Q: What does r²SCAN+rVV10 give for CaIn2Bi (space group P4/mmm)?
A: The bulk elastic modulus is 42 GPa.